Calculated properties

Calculations on a neutral Al-on-Ca antisite (18-fold site) in Ca2Al3Si4 (space group P21) (36-atom cell) with r2SCAN+D4 yield a density of states within about 0.4 eV of the Fermi level of 0.322 states/eV per atom.
With r2SCAN+SOC, we obtain for the V_Hf^× defect (site 2 of 2) in Hf4NbC5 (hafnium niobium carbide) (space group C2/m) (30-atom supercell) a density of states within about 0.4 eV of the Fermi level of 0.218 states/eV per atom.
Calculations on the Sc_In defect in La6In2CO (space group Fm-3m) (1-in-8 replacement) with HSE12 yield a density of states within about 0.4 eV of the Fermi level of 0.445 states/eV per atom.
With PBEsol, we obtain for the Sc_Cu defect in Cu-Al compound Cu2Al3 (space group P-3m1) (1-in-18 replacement) a density of states within about 0.4 eV of the Fermi level of 0.332 states/eV per atom.
With optB88-vdW, we obtain for the Ta-V-Mo compound Ta4VMo (space group I4/mmm) a density of states within about 0.4 eV of the Fermi level of 1.265 states/eV per atom.
With PBEsol, we obtain for the Hf_Ta^× defect (next to 4 Hf, 4 Si and 7 Ta) in HfTa3Si2 (hafnium tantalum silicide) (space group Fmm2) (36-atom supercell) a density of states within about 0.4 eV of the Fermi level of 0.554 states/eV per atom.
Calculations on NbSn2Te4Se2 (space group C2/m) with OFR2 yield a density of states within about 0.4 eV of the Fermi level of 0.454 states/eV per atom.
With WC, we obtain for TiTa3W2N6 (titanium tantalum tungsten nitride) (space group P3m1) a density of states within about 0.4 eV of the Fermi level of 0.368 states/eV per atom and a largest spin moment on one atom of 0.000 μB.
Calculations on the Cu-Ag-Pd-Sn compound CuAg6Pd5Sn4 (space group Fmm2) with HSE06 yield a density of states within about 0.4 eV of the Fermi level of 0.290 states/eV per atom.
Calculations on the V_Au^× defect in Au-Ag-In compound AuAg2In (space group I4/mmm) (36-atom supercell) with r2SCAN yield a density of states within about 0.4 eV of the Fermi level of 0.291 states/eV per atom.
With HSE06, we obtain for the Ag_Sn^× defect (site 2 of 3) in Ag-Sn compound AgSn5 (space group Fmmm) (24-atom supercell) a density of states within about 0.4 eV of the Fermi level of 0.399 states/eV per atom.
Calculations on a neutral Sn-on-Nb antisite (site 5 of 6) in Nb14PtSn (space group Cmmm) (32-atom cell) with r2SCAN+SOC yield a density of states within about 0.4 eV of the Fermi level of 0.881 states/eV per atom.
Calculations on the V_Au^× defect (13-fold site) in Ni-Au compound NiAu3 (space group P4/mmm) (32-atom supercell) with HSE06 (remark: doubtful: the average over energy may be far from the value at the Fermi level itself, and can even change the other way) yield a density of states within about 0.4 eV of the Fermi level of 0.500 states/eV per atom.
Calculations on the V_Au^× defect (8-fold site) in La-Au-Ga-Sn compound LaAu5Ga2Sn (space group P4/mmm) (36-atom supercell) with mBEEF yield a density of states within about 0.4 eV of the Fermi level of 0.389 states/eV per atom.
Calculations on the U_Au^× defect in U-Au-Cu compound UAuCu4 (space group F-43m) (24-atom supercell) with r2SCAN (remark: not the ground state; doubtful: the cells may be in different spin or electronic states, so their differences needn't come from the stated change) yield a density of states within about 0.4 eV of the Fermi level of 0.734 states/eV per atom, a spin polarisation near the Fermi level of 26.97 %, a net spin moment of the cell of 8.757 μB and a largest spin moment on one atom of 1.944 μB.
With LDA (VWN), we obtain for the Cu-Sn compound Cu4Sn (space group P4/nbm) a density of states within about 0.4 eV of the Fermi level of 0.312 states/eV per atom.